rVV10 predicts that monoclinic Ti2WCr2Mo intermetallic (C2/m, #12) (remark: doubtful: it includes the strain energy of another functional's geometry) has an energy of formation of 0.0 eV/atom.
WC gives hexagonal Ti6Ge2Si (P-62m, #189) an energy of formation of -0.7 eV/atom.